| compound | symmetry | system | theory | lattice volume expansion due to a single neon interstitial [Å^3] | change in total cell magnetisation on addition of one neon atom [Bohr magnetons] |
|---|---|---|---|---|---|
| trigonal intermetallic Fe7Ni2 | P-3m1, trigonal | Ne in an interstitial position | r²SCAN | 19.7 | 0.10 |